{"compound": "baddeleyite-type HfO2", "system": "Pd incorporated on the Hf sublattice (PdHf), spin magnetic moments of 1 and 0 μB in charge states +1 and 0, respectively", "method": "DD-r²SCAN", "remark": "the host also self-traps holes; such values missed their lab check", "vertical photoionization energy (hole release from charge +1) [eV]": 2.09}
{"compound": "H atom transfer from adsorbed C2H4 to the Si-terminated (112) surface of tetragonal WSi2, leaving CH2CH*", "method": "harmonic transition-state theory on RPBE//rev-vdW-DF2", "log10 of the forward rate constant in s⁻¹ (200 °C)": 0.2, "log10 of the forward rate constant in s⁻¹ (300 °C)": 2.4, "log10 of the forward rate constant in s⁻¹ (400 °C)": 4.0, "log10 of the backward rate constant in s⁻¹ (300 °C, per site at unit coverages)": 3.2, "log10 of the reaction probability per collision from the gas (300 °C)": -8.3}
{"compound": "Mo", "space_group": "Im-3m, cubic", "system": "pure shear stress on the (110) plane in the [001] direction", "method": "r²SCAN", "volume change (at 1.4% shear strain) [%]": 0.0, "volume change (at 3.5% shear strain) [%]": 0.1, "volume change (at 7% shear strain) [%]": 0.2, "volume change (at 10.5% shear strain) [%]": 0.5, "volume change (at 14% shear strain) [%]": 0.9, "volume change (at 17.5% shear strain) [%]": 1.3}
{"compound": "V_O–H complex near the a-Al2O3/a-InGaZnO4 interface", "system": "d_int = 0.4 Å (in a-Al2O3, from interface #2)", "method": "HSE", "remark": "one site in one model; one charge is only metastable; the passivant doesn't stay bonded at the defect; includes a wider rearrangement of the stack; an unsure charge correction; this method missed its lab check", "transition level above valence band of amorphous InGaZnO4 (+3/+2) [eV]": 4.23, "transition level above valence band of amorphous InGaZnO4 (+3/+1) [eV]": 3.21}
{"compound": "GaMe3 adsorbed on Ge(100)-(2×1), with one OH and one H on each dimer, and every OH on the same side of the row", "system": "coverage 0.78 per nm², reacted: split into GaC2H7O (with OH from the surface, on O) and CH3 (on Ge), 1 Ga-C bond opened", "method": "r²SCAN+rVV10", "remark": "not checked against measurements; other products may be lower", "reactive adsorption energy from the gas (negative if exothermic) [eV]": -1.69}
{"compound": "dehydrated a-SiO2 surface carrying free OH groups (1.4 per nm²) alongside strained, exposed Si atoms", "system": "C atom (bonded to 3 H and Si; one of 3 alike) of intact adsorbed SiHMe3, adsorbed at an areal density of 0.69/nm²", "method": "r²SCAN+rVV10", "remark": "one small patch, and a learned potential made the glass; the surface is metastable, as it has a lower form; at best metastable, as a reacted form is lower", "bond length C-H [Å]": 1.09, "bond length C-Si [Å]": 1.85, "height above the adsorbate-free surface's top heavy atom [Å]": 1.0}
{"compound": "clean α-Al2O3(0001) surface", "system": "surface Al atom (bonded to 3 O, and to C of the adsorbate; 0.6 Å above the adsorbate-free surface's top heavy atom; one of 2 alike) beside reacted AlEt3 (split into C2H5Al (on O) and 2 × C2H5 (on Al)), adsorbed at an areal density of 0.73/nm²", "method": "HSE06 ΔSCF on r²SCAN+rVV10 geometries", "remark": "its lab check passed, but had no case like this; its calibration, in a metal, may not carry over; other products may be lower", "core-level Al 2p3/2 binding energy (from the vacuum level of the adsorbate-free surface, calibrated to one measured line) [eV]": 77.38}
{"compound": "CuAu-I ordered InGaAs2", "space_group": "P-4m2, tetragonal", "system": "Nb incorporated on the Ga sublattice (NbGa), spin magnetic moments of 1 and 2 μB in charge states +1 and 0, respectively", "method": "HSE06 + one-dimensional multiphonon theory", "remark": "other routes probably dominate; depends on where the coupling is taken; such values missed their lab check badly, and real capture can be far faster", "direct multiphonon capture cross-section at 300 K (hole capture at charge 0) [cm²]": 4.7e-20, "direct multiphonon capture cross-section at 150 K (hole capture at charge 0) [cm²]": 8.3e-21, "direct multiphonon capture cross-section at 450 K (hole capture at charge 0) [cm²]": 1.3e-19, "direct multiphonon capture coefficient at 300 K (hole capture at charge 0) [cm³/s]": 8.3e-13, "activation energy of the capture cross-section near 300 K (hole capture at charge 0) [eV]": 0.07}